Calculated properties

r2SCAN gives cadmium on the gallium site (CdGa) in Mo$_{2}$GaC MAX phase (1 of 8 replaced) a density of states within about 0.4 eV of the Fermi level of 0.544 states/eV per atom.

optB88-vdW gives tungsten on the vanadium site ($\mathrm{W_{V}}$) in Hf$_{2}$VN$_{3}$ (space group P$\bar{3}$m1, #164) (1 of 4 replaced) (remark: doubtful) a density of states within about 0.4 eV of the Fermi level of 0.524 states/eV per atom.

HSE06 gives Zr$_{3}$Ti$_{3}$Ir$_{2}$ (space group R32, #155) a density of states within about 0.4 eV of the Fermi level of 0.879 states/eV per atom.

PBEsol predicts that a neutral missing barium atom (VBa) (site 1 of 2) in Ba$_{3}$NiSb$_{2}$O$_{9}$ (space group P$\bar{3}$m1, #164) (30-atom simulation cell) (remark: doubtful: the moment doesn't fit the electron count, so bands are partly filled on this k-mesh) has a density of states within about 0.4 eV of the Fermi level of 0.415 states/eV per atom, a spin polarisation near the Fermi level of -16.68 %, a net spin moment of the cell of 1.886 μB and a largest spin moment on one atom of 0.821 μB.

LDA predicts that a neutral missing silver atom (VAg) (site 2 of 7) in Ag$_{14}$GaSn (space group Amm2, #38) (32-atom simulation cell) has a density of states within about 0.4 eV of the Fermi level of 0.303 states/eV per atom.

vdW-DF-C09 gives Zr$_{4}$Ti$_{4}$Cu$_{3}$Ag (space group Cm, #8) a density of states within about 0.4 eV of the Fermi level of 0.829 states/eV per atom.

AM05 gives Sc$_{2}$AgAuAl$_{2}$ (space group P3, #143) a density of states within about 0.4 eV of the Fermi level of 0.444 states/eV per atom.

r2SCAN+SOC predicts that a neutral iridium antisite on the germanium site (IrGe) (site 1 of 2) in SrLaIr$_{4}$Ge$_{4}$ (space group P4/mmm, #123) (30-atom simulation cell) has a density of states within about 0.4 eV of the Fermi level of 0.375 states/eV per atom.

PBEsol gives CrFe$_{3}$Co$_{4}$ (space group Fmm2, #42) a density of states within about 0.4 eV of the Fermi level of 1.453 states/eV per atom, a spin polarisation near the Fermi level of 19.41 %, a largest spin moment on one atom of 0.938 μB and an energy of mixing from CrCo and FeCo in the Pmma structure of -32.18 meV/atom.

PBEsol gives Mg$_{4}$RhCu$_{3}$ (space group P4/mmm, #123) a density of states within about 0.4 eV of the Fermi level of 0.396 states/eV per atom.

PBEsol gives platinum on the vanadium site ($\mathrm{Pt_{V}}$) in A15 V$_{3}$Pd (1 of 24 replaced) a density of states within about 0.4 eV of the Fermi level of 1.242 states/eV per atom.

revTPSS gives a neutral missing manganese atom (VMn) in Nb$_{2}$Mn$_{3}$Ge (space group R$\bar{3}$m, #166) (24-atom simulation cell) a density of states within about 0.4 eV of the Fermi level of 1.053 states/eV per atom, a spin polarisation near the Fermi level of 19.62 % and a largest spin moment on one atom of 2.013 μB.

SG4 gives a neutral missing zinc atom (VZn) in Ca$_{3}$Pt$_{7}$Zn$_{2}$ (space group C2/m, #12) (36-atom simulation cell) a density of states within about 0.4 eV of the Fermi level of 0.534 states/eV per atom.

rev-vdW-DF2 gives RuIrCu2Al8 (space group C222) a density of states within about 0.4 eV of the Fermi level of 0.380 states/eV per atom.

PBEsol gives TaMnNi$_{5}$Rh (space group Pmmm, #47) a density of states within about 0.4 eV of the Fermi level of 0.825 states/eV per atom, a spin polarisation near the Fermi level of 18.76 %, a largest spin moment on one atom of 3.308 μB and an energy of mixing from TaMnRh6 and TaMnNi6 in the P4/mmm structure of 3.202 meV/atom.

PBEsol+SOC predicts that W substituting for U in Ba2UCoO6 (space group Fm-3m) (1 in 4) (remark: doubtful) has a density of states within about 0.4 eV of the Fermi level of 0.459 states/eV per atom.

r2SCAN+SOC predicts that phosphorus on the nitrogen site (PN) in antiperovskite Sc$_{3}$InN (space group Pm$\bar{3}$m, #221) (1 of 8 replaced) has a density of states within about 0.4 eV of the Fermi level of 0.470 states/eV per atom.

HSE06 predicts that a neutral In vacancy (site 4 of 6) in PdNi3In6 (space group P3m1) (30-atom cell) has a density of states within about 0.4 eV of the Fermi level of 0.301 states/eV per atom.

PBEsol gives iodine on the tellurium site (ITe) in SnSTe (space group I4$_{1}$md, #109) (1 of 8 replaced) a density of states within about 0.4 eV of the Fermi level of 0.338 states/eV per atom.

BEEF-vdW gives HfNb$_{4}$C$_{3}$ (space group P6$_{3}$/mmc, #194) a density of states within about 0.4 eV of the Fermi level of 0.586 states/eV per atom.

r2SCAN+rVV10 gives a neutral missing titanium atom (VTi) (site 1 of 2) in Ti$_{3}$CoS$_{6}$ (space group R$\bar{3}$, #148) (30-atom simulation cell) (remark: doubtful: the cells may be in different spin or electronic states, so their differences needn't come from the stated change) a density of states within about 0.4 eV of the Fermi level of 0.393 states/eV per atom.

PBEsol predicts that lead on the molybdenum site (PbMo) in MoPt$_{2}$ (space group Cmcm, #63) (1 of 12 replaced) has a density of states within about 0.4 eV of the Fermi level of 0.606 states/eV per atom.

BEEF-vdW gives Ti$_{3}$MoCo$_{2}$Si$_{3}$ (space group Amm2, #38) a density of states within about 0.4 eV of the Fermi level of 0.612 states/eV per atom.

r2SCAN gives PtCo$_{5}$Al$_{6}$ (space group Cmmm, #65) a density of states within about 0.4 eV of the Fermi level of 0.370 states/eV per atom, a spin polarisation near the Fermi level of 44.14 % and a largest spin moment on one atom of 0.690 μB.